Compound & Symmetry & System & Method & Remark & Result \\
\hline
wurtzite GaN & - & Ga self-interstitial complexed with N-site P (Ga(i)–P(N)), charge +1, C1 symmetry, local vibrational mode: the 3rd highest of 4 found about its light atoms, in a phonon gap & HSE06 at r2SCAN's lattice & its lab check passed, but had no case like this & harmonic wavenumber 405 cm-1 \\
Ru-Ti compound RuTi & Pm-3m & vacancy-mediated migration of Ca, Ca substituting for Ru together with an Ru vacancy as the initial state, whose lowest-energy solute-vacancy complex places Ca on an Ti site & RPBE on r2SCAN geometries & not checked against measurements; a structure wasn't relaxed in its final electronic state; an upper bound; activation energies built on it missed their lab check & migration barrier (in all three dimensions) 3.89 eV; top of the highest hop in which the guest moves (above the lowest guest-vacancy pair) 1.25 eV \\
aqueous cleavage of the Si-H bond of Si-H at a corner of a ten-atom cage cut from silicon and capped with H, as on a (111) face (a cluster model of silicon) by HF2⁻ with NH4⁺ & - & 3 additional explicit water molecules, 1 M preassociated etchant, direct pathway without adduct formation & r2SCAN-D4/SMD//B3LYP-D4 & this method missed its lab check & Gibbs energy of the reactant complex relative to the separated reactants (25 °C) 30.4 kJ/mol; Gibbs energy of the transition state relative to the separated reactants (Si-F forms, Si-H breaks and H transfer, 25 °C) 108.0 kJ/mol; Gibbs energy of the product complex relative to the separated reactants (25 °C) -6.1 kJ/mol \\
SiO2 on Si(001) & - & Si dangling bond (backed by three Si, a model of the Pb1 centre) with Al in place of the Si (charge 0; 0.8 Å into the Si from the interface; nearest its centre are Al at 0.0 Å, Si at 2.4 Å and Si at 2.4 Å) in a stack & PBEsol on HSE06 geometries & atoms' shifts narrowly missed their lab check; one small model of the interface & initial-state O 1s binding-energy shift caused by the defect (one atom 3.6 Å from the defect's centre, the higher in value of 2 sorts there) 0.10 eV; initial-state O 1s binding-energy shift caused by the defect (one atom 3.7 Å from the defect's centre) 0.02 eV; initial-state Si 2p binding-energy shift caused by the defect (mean over 2 atoms 3.9 Å from the defect's centre) 0.01 eV; initial-state Si 2p binding-energy shift caused by the defect (one atom 4.0 Å from the defect's centre, the lower in value of 2 sorts there) -0.04 eV; initial-state Si 2p binding-energy shift caused by the defect (one atom 4.0 Å from the defect's centre, the higher in value of 2 sorts there) 0.03 eV; initial-state Si 2p binding-energy shift caused by the defect (one atom 4.1 Å from the defect's centre) -0.04 eV \\
baddeleyite-type HfO2 & - & Hf-site Zr complexed with Hf-site Ba (Zr(Hf)–Ba(Hf)), charge -1, spin 1/2, about C1 symmetry, nucleus: O with 3 Hf at 2.05 to 2.12 Å, 2.66 Å from the atom with the most spin & PBEsol on HSE06 geometries & this charge is never the stable one & isotropic ¹⁷O hyperfine coupling a -4.75 MHz; axial ¹⁷O hyperfine coupling b (A∥ = a + 2b) -5.52 MHz; quadrupole coupling eQVzz/h of ¹⁷O -0.46 MHz; net spin on the atom (in its Voronoi cell) 0.034 electrons \\
bare (110)-oriented Mo & - & band of the umbrella of CH3 bonded to Mo and Si (mixed with the antisymmetric deformation of CH3 bonded to Mo and Si; 3 modes per cell) at the reacting site after the step SiHMe3 → SiMe3* + H*, slab model with a cell area of 1.1 nm² & rev-vdW-DF2 & such values missed their lab check in r2SCAN+rVV10; the product may have lower forms & harmonic wavenumber (intensity-weighted mean) 1297 cm-1 \\
acidic Sc–O hydrolysis (cluster: Sc(OH)F(H2O)-OSc(OH)2(H2O), model for: Sc2O3, etchant: aq. H3O⁺) & - & microsolvated by 3 additional H2O, c(etchant) = 1 mol/L, bond hydrolysis & ωB97M-V/SMD//B3LYP-D4 & this method missed its lab check; the metal has fewer neighbors than in many solids, so may react far more easily than its film; the metal may hold too few waters; ωB97M-V's barriers on metals are below measured ones; forms with a further bridge, which can be much lower, were left out & Gibbs energy barrier at 25 °C (largest rise from the reactants or any minimum reached first) 47.7 kJ/mol; log10 of the Eyring rate per bond in s⁻¹ (25 °C, 1 mol/L of etchant) 4.4 \\
beta-Ga2O3 & - & Ga-site Si complexed with Ga-site Li (Si(Ga)–Li(Ga)), charge +1, spin 1, on the Ga site with 4 O at a mean 1.84 Å and the Ga site with 4 O at a mean 1.84 Å, about C1 symmetry, nucleus: Li with 4 O at 1.84 to 1.97 Å, part of the defect, 1.97 Å from the atom with the most spin & r2SCAN on HSE06 geometries & - & isotropic ⁷Li hyperfine coupling a -2.88 MHz; axial ⁷Li hyperfine coupling b (A∥ = a + 2b) -1.40 MHz; quadrupole coupling eQVzz/h of ⁷Li -0.14 MHz; net spin on the atom (in its Voronoi cell) -0.007 electrons \\
a free-standing (001) film of 6 cation layers cut from α-PbO2-type (Pbcn) GeO2 & - & indexed on a 4.3 × 5.3 × 4.8 Å cell, 2×1 cell, with 2 HF taken up on each face per 46 Å² cell & r2SCAN+rVV10 & not checked against measurements & mean cation Bader charge in cation layer 1 (counted from the surface, mean of both faces) 2.54 e; mean cation Bader charge in cation layer 2 (counted from the surface, mean of both faces) 2.58 e; mean cation Bader charge in cation layer 3 (counted from the surface, mean of both faces) 2.58 e \\
amorphous InGaZnO4 with 6.9 OH/nm² & - & band of the symmetric C-H stretch of CH3 bonded to C (2 modes per cell) at the reacting site after the step O-AlMe(OiPr)* + H2O → O-Al(OH)(OiPr)* + CH4 (earlier: AlMe2(OiPr) monomer binds at O-H and loses Me as CH4), slab model with a cell area of 1.2 nm² & DFT-PBEsol & one small patch, and a learned potential made the glass; the product may have lower forms & mean length of the stretching bonds 1.104 Å \\
fluorinated (110) surface of rutile SnO2 bearing 9.3 F atoms per nm² & - & reaction Sn(CH3)2* + F* + Al(CH3)3(g) → Sn(CH3)3* + AlF(CH3)2(g) at a top Sn atom (originally bonded to 5 O and 1 F), in-plane supercell area: 1.29 nm2 & RPBE//r2SCAN+rVV10 & not checked against measurements; a state may be metastable; sensitive to the slab's thickness & reaction energy of the ligand's uptake -1.04 eV \\
Ge & P63/mmc & hexagonal-diamond structure, in tension along [10-10], other stresses relaxed & DFT-r2SCAN & - & transverse strain (perpendicular to the load and to [-12-10], at 15% tensile strain) -1.7 %; transverse strain (perpendicular to the load and to [-12-10], at 17.5% tensile strain) -2.2 %; transverse strain (perpendicular to the load and to [-12-10], at 20% tensile strain) -2.7 %; transverse strain (perpendicular to the load and to [-12-10], at 22.5% tensile strain) -3.2 %; transverse strain (perpendicular to the load and to [-12-10], at 25% tensile strain) -3.8 % \\
OH-terminated m-ZrO2(-111) (4.5 bridging OH nm⁻²) & - & surface Zr atom (bonded to 6 O, and to S of the adsorbate; 1.6 Å below the adsorbate-free surface's top heavy atom) beside intact adsorbed MeSH, areal coverage of 0.75 per square nanometer & r2SCAN ΔSCF on r2SCAN+rVV10 geometries & its lab check passed, but had no case like this; at best metastable, as a reacted form is lower; less sure for a transition metal in a compound & core-level Zr 3d5/2 binding-energy shift (relative to the substrate's own line) -0.28 eV; initial-state part of the Zr 3d5/2 shift (relative to the substrate's own line) -0.34 eV; final-state (screening) part of the Zr 3d5/2 shift (relative to the substrate's own line) 0.06 eV \\
wurtzite AlN & - & Al-site Ag (Ag(Al)), charge 0, spin 1, about C1 symmetry, nucleus: Ag with 4 N at 2.12 to 2.17 Å, part of the defect, 2.17 Å from the atom with the most spin & DFT-HSE06 & - & net spin on the atom (in its Voronoi cell) 0.464 electrons; net s spin on the atom (in its PAW sphere) -0.012 electrons; net p spin on the atom (in its PAW sphere) 0.025 electrons; net d spin on the atom (in its PAW sphere) 0.410 electrons; net f spin on the atom (in its PAW sphere) 0.001 electrons \\
Cu substituting for Mo at the coincidence interface of tetragonal MoSi2(110) with bcc Ta(110) & - & one solute atom per 1.06 nm², matched at 3:7 surface cells, rotated by 24.7°, Ta strained by 1.4% and -3.1% & DFT-PBEsol & the same calculation in r2SCAN missed its lab check; an idealized interface, with no sites tried inside the Ta; the conductor would break within itself first & Rice-Wang change in the work of separation per solute atom (negative if embrittling) (solute on the Ta fracture surface) -0.05 eV \\
clean β-Si3N4(10-10) surface & - & C atom (bonded to H and 2 C; one of 5 alike) of intact adsorbed aniline, areal coverage of 0.76 per square nanometer & r2SCAN ΔSCF on r2SCAN+rVV10 geometries & not checked against measurements; at best metastable, as a reacted form is lower; a bond of the surface opens; less sure, as electrons probably drifted into a level that the hole pulls down & core-level C 1s binding-energy shift (relative to C bonded to H and 2 C in gaseous aniline, a mean over 5 such atoms) 1.54 eV; final-state (screening) part of the C 1s shift (relative to C bonded to H and 2 C in gaseous aniline, a mean over 5 such atoms) -1.23 eV \\